{"formula": "triclinic Na3BO3", "sg": "P-1", "xc": "hybrid DFT (HSE06)", "calculated band gap [eV]": 4.85}
{"formula": "cubic K2NaGaH6", "sg": "Fm-3m", "xc": "r2SCANh", "calculated least direct gap [eV]": 2.58, "density [g/cm³]": 2.26, "energy above competing phases [meV/atom]": 51}
{"formula": "monoclinic HgSiTe3", "sg": "C2/m", "xc": "vdW-DF3-opt2", "density [g/cm³]": 6.23, "energy above competing phases [meV/atom]": 41}
{"formula": "orthorhombic Ba8Sr5Au4Si2", "sg": "Immm", "xc": "DFT-PBE", "net moment [μB per atom]": 0.00}